DFT results

NO adsorbate on the clean (111) surface of copper, not dissociated, surface concentration 1.14E14 cm-2
functional: RPBE
length of the shortest adsorbate-to-surface N-Cu bond: 2.02 Å